Computed values

crystal; method; remark; reaction enthalpy at 298 K [kJ/mol]
gas-phase reaction CH3CH2C(O)CHCHCCH → CH2C(O)CHCHCCH + CH3; RPBE//PBE0-D3(BJ); not checked against measurements; 306.9
gas-phase reaction SiH3Cl → SiH2Cl + H; RPBE//PBE0-D3(BJ); not checked against measurements; 350.6